Computed values

Task: estimate the HSE06 result for a (101̄) slab of BaP₂O₆ (P2₁/c, No. 14) (top layer 2 O, then O, from the bulk band edges).
Answer: ionization energy 8.54 eV

Task: estimate the r2SCAN result for a (103) slab of anti-ThCr2Si2-type La₂BiO₂ (top layer O, then La₂Bi).
Answer: work function 2.81 eV

Q: What does HSE06 give for a complex of a substitutional calcium impurity at the hafnium site and a substitutional strontium impurity at the hafnium site (Ca_{Hf}–Sr_{Hf}) in m-HfO₂ (remark: the host may rearrange around Ca_Hf–Sr_Hf(-1))?
A: The net spin moment (charge -1) is 1 μB.

Q: What does r²SCAN with HSE06 band edges give for a substitutional nitrogen impurity at the oxygen site (N_{O}) in Ag₄SiO₄ (P4₂/n, No. 86) (remark: further charges may be stable)?
A: The transition level above valence band (0/-1) is 1.29 eV and the transition level below conduction band (0/-1) is 0.56 eV.